DFT results

r²SCAN run on GeSi₂ [P3m1, trigonal], uniaxial strain ε = +2.4% along [0001] finished: average Poisson strain = -0.346 %